{"compound": "β-Si3N4(0001) with 6.0 NH2 and 6.0 NH per nm², after 6.0 exchanges per nm² of NH2 for Cl", "system": "one impact of a neutral 50 eV Ar atom, incident along the normal, aimed at a point 0.1 Å from the highest Si atom, on a line that passes 1.00 Å from Cl 1.7 Å above the top and 0.10 Å from Si 0.1 Å below the top, slab at 0 K", "method": "r2SCAN molecular dynamics", "remark": "an atom too slow to escape was removed all the same; one trajectory, not a mean", "final KE of the retained atoms (t = 331 fs) [eV]": 6.00, "net potential energy gained by the end of the 331 fs simulation [eV]": 14.68, "accumulated damping loss E_damp to the surrounding solid at the last time step (t = 331 fs) [eV]": 21.10}
{"compound": "clean Cu(111)", "system": "surface Cu atom (bonded to 9 Cu, and to C of the adsorbate; 0.1 Å above the adsorbate-free surface's top heavy atom; one of 2 alike) beside intact adsorbed CF2, adsorbed at an areal density of 1.14/nm²", "method": "PBEsol ΔSCF on r2SCAN+rVV10 geometries", "remark": "its lab check passed, but had no case like this", "Cu 2p3/2 core-level binding energy relative to EF (calibrated against one experimental peak) [eV]": 932.98, "Cu 2p3/2 BE shift from the substrate signal [eV]": 0.17}